According to r2SCAN+rVV10, a freestanding HfO2 membrane with (100) faces and 8 cation layers, derived from the tetragonal P42/nmc polymorph (Miller indices referred to a 3.6 × 3.6 × 5.2 Å cell, NH substituted for O, 1 per 37 Å² surface cell on each side) (remark: not checked against measurements; the film left that phase as it relaxed, and what it became depends on the search) has an effective coordination number in cation layer 1 (counted from the surface, mean of both faces) of 5.7, an effective coordination number in cation layer 2 (counted from the surface, mean of both faces) of 6.5, an effective coordination number in cation layer 3 (counted from the surface, mean of both faces) of 6.3 and an effective coordination number in cation layer 4 (counted from the surface, mean of both faces) of 6.4. According to r2SCAN+rVV10, a free-standing (011) film of 8 cation layers cut from polar orthorhombic (Pca21) Hf0.5Zr0.5O2 (polar axis c, Hf and Zr in alternate planes, at -3% biaxial strain, bare, faces named by its polarization as cut) (remark: not checked against measurements; the film left that phase as it relaxed, and what it became depends on the search) has an effective coordination number in cation layer 1 (counted from the polarization's positive face) of 5.8, an effective coordination number in cation layer 2 (counted from the polarization's positive face) of 6.7, an effective coordination number in cation layer 3 (counted from the polarization's positive face) of 6.6, an effective coordination number in cation layer 4 (counted from the polarization's positive face) of 6.6, an effective coordination number in cation layer 5 (counted from the polarization's positive face) of 6.6 and an effective coordination number in cation layer 6 (counted from the polarization's positive face) of 6.6. According to r2SCAN+rVV10, a free-standing (110) film of 6 cation layers cut from tetragonal (P42/nmc) ZrO2 (indexed on a 3.6 × 3.6 × 5.2 Å cell, with 1 H2O taken up on each face per 26 Å² cell) (remark: not checked against measurements; it may have no barrier to the lower form; sensitive to the arrangement of H; only metastable) has an effective coordination number in cation layer 1 (counted from the face with the higher vacuum level) of 6.2, an effective coordination number in cation layer 2 (counted from the face with the higher vacuum level) of 6.8, an effective coordination number in cation layer 3 (counted from the face with the higher vacuum level) of 6.5, an effective coordination number in cation layer 4 (counted from the face with the higher vacuum level) of 6.7, an effective coordination number in cation layer 5 (counted from the face with the higher vacuum level) of 6.5 and an effective coordination number in cation layer 6 (counted from the face with the higher vacuum level) of 6.3.